DFT results

trigonal TiSi3O8 (P3m1)
functional: r²SCAN
remark: doubtful: the cell and its end members may not have kept one structure
mixing energy relative to SiO2 and TiO2 in the P63/mmc structure: 27.58 meV atom⁻¹